Calculated properties

NiFe2Se4 (C2/m) (-2.25% biaxial strain in the (001) plane) was studied in PBEsol+DMFT, where its maximum dynamically screened moment of a d shell in the paramagnetic state equals 1.744 μB, its largest instantaneous d-shell moment m_inst equals 2.358 μB and its quasiparticle mass enhancement equals 3.182.

Ir4CuAuZn6 (C2/m) (C2/m-ordered) was studied in r²SCAN (remark: doubtful), where its mean density of states in a window of roughly ±0.4 eV centred on EF equals 0.231 states/eV per atom.

Within GGA-PBEsol, K2TiBr4I2 (C2/m) is found to have a lowest zone-centre optic mode frequency (negative when imaginary) of 24.49 cm-1.

Within SevenNet-l3i5 (machine-learned potential), CaPbMo2O8 (I-4) is found to have a shear modulus (VRH average) of 24.87 GPa, a Hill-averaged Young's modulus of 66.11 GPa, an elastic modulus C11 of 104.4 GPa, an elastic modulus C12 of 49.54 GPa, an elastic modulus C13 of 46.04 GPa and an elastic modulus C33 of 91.02 GPa.

Ba4CdO5 (I4/m) was studied in SCAN+rVV10, where its electron effective mass equals 0.42 m_0.

Within LDA, Cd3S2Se (P6_3mc) is found to have a theoretical energy gap of 0.54 eV.

Within PBEsol+SOC, Ba2RuZnO6 (Fm-3m) (remark: not the ground state) is found to have a total magnetic moment per atom of 0.20 μB per atom.

Within GGA-PBEsol, LaScAl2O6 (Imm2) (+0.8% biaxial strain in the (001) plane) is found to have a directionally averaged hole effective mass (harmonic mean) of 1.135 m_0, an elastic strain energy of 1.323 meV atom⁻¹ and a ⟨σ∥⟩ (tension positive) of 2.893 GPa.

Within PBEsol+DMFT, HfZr3TiO10 (R3m) is found to have a maximum dynamically screened moment of a d shell in the paramagnetic state of 0.025 μB and a largest instantaneous d-shell moment m_inst of 1.141 μB.

Pt2In3 (P-3m1) (-1% uniaxial strain parallel to [11-20]) was studied in GGA-PBEsol, where its cell volume per atom equals 19.7 Å³ per atom.

CaGeS2O8 (R-3m) was studied in HSE, where its theoretical lowest direct bandgap equals 5.289 eV.

CaIrIn2 (Cmcm) (using the SrIrIn2 cell parameters) was studied in GGA-PBEsol, where its mean density of states in a window of roughly ±0.2 eV centred on EF equals 0.529 states/eV per atom.

KGeVCl6 (C2) (parallel spin alignment) was studied in r²SCAN, where its largest single-site spin moment (m_max) equals 2.069 μB.

Within GGA-PBEsol, Hf2TiN (Cmmm) (on the lattice of Hf2ZrN) is found to have an incompressibility of 106 GPa.

Pt2NiGa (P4/mmm) was studied in PET-OMat-S (machine-learned potential), where its lowest zone-centre optic mode frequency (negative when imaginary) equals 69.73 cm-1.

SrCa4MgO6 (C2/m) was studied in GGA-PBEsol, where its median photon energy hν for optical transitions equals 8.743 eV.

Ta2Ga2O2BrCl7 (P1) was studied in HSE, where its theoretical lowest direct bandgap equals 2.499 eV.

Within HISS, Rh6PdCu (C2/m) (-0.75% biaxial strain parallel to (001)) is found to have a theoretical energy gap of 0.00 eV.

Within r²SCAN-L, NbRu4Al3 (I4_1/amd) (remark: doubtful: it includes the strain energy of another functional's geometry) is found to have a formation energy of -0.69 eV atom⁻¹.

Cd2Zn4S2TeSe3 (Cm) (+2% uniaxial strain parallel to [001]) was studied in GGA-PBEsol, where its cell volume per atom equals 24.2 Å³ per atom.

Within HSE, Ba2TiGeO6 (P4/mmm) (on the lattice of Ba2ZrGeO6) is found to have an average nearest-neighbor distance of 2.168 Å and a mean distance d_avg of the 6 nearest atoms from the Ti site of 2.041 Å.

Within GGA-PBEsol, NiAu2 (C2/m) (pressure: 4 GPa) is found to have a theoretical energy gap of 0.00 eV.

Within DD-RSH-CAM, PtSCl2 (P-1) ((100) biaxial strain, ε∥ = +2.4%, ε⊥ = 0) is found to have a theoretical lowest direct bandgap of 3.721 eV.

Nb4WCr3N4 (Amm2) was studied in r²SCAN+rVV10, where its mean density of states in a window of roughly ±0.4 eV centred on EF equals 0.348 states/eV per atom.

PdNi2Si2 (I4/mmm) (pressure: 6 GPa) was studied in rSCAN, where its mean density of states in a window of roughly ±0.2 eV centred on EF equals 0.548 states/eV per atom.

Within GGA-PBEsol, Co4AsP3O4 (Cm) (remark: doubtful) is found to have a directionally averaged hole effective mass (harmonic mean) of 5.858 m_0.

Co5Pd4Ni (P3m1) was studied in EAM (force field), where its elastic modulus C44 equals 48.30 GPa, its isotropic Poisson ratio (VRH) equals 0.354, its longitudinal sound velocity vl (polycrystalline) equals 4.949 km/s, its transverse wave speed cT in a polycrystalline solid equals 2.355 km/s and its Debye characteristic temperature from elastic data equals 337.1 K.

Within HSE, BaSrZn2Sn2 (P-3m1) is found to have a mean density of states in a window of roughly ±0.2 eV centred on EF of 0.136 states/eV per atom.

Within GGA-PBEsol, Ta2Mo5 (C2/m) (using the V2Mo5 cell parameters) is found to have a mean density of states in a window of roughly ±0.2 eV centred on EF of 0.487 states/eV per atom, a shear modulus (VRH average) of 148.6 GPa, a Hill-averaged Young's modulus of 392.2 GPa, an isotropic Poisson ratio (VRH) of 0.320, a longitudinal sound velocity vl (polycrystalline) of 6.410 km/s and a transverse wave speed cT in a polycrystalline solid of 3.297 km/s.

Within PBEsol+DMFT, FeCo4Ni2Pd (Pm) is found to have a maximum dynamically screened moment of a d shell in the paramagnetic state of 2.352 μB and a largest instantaneous d-shell moment m_inst of 2.661 μB.

HfPd6Al (Amm2) was studied in GGA-PBEsol, where its cell volume per atom equals 14.9 Å³ per atom.

LaGa2 (P6/mmm) was studied in PET-MAD-S 1.6 (machine-learned potential) (remark: without LO-TO splitting), where its highest optical phonon frequency at Γ equals 218 cm-1.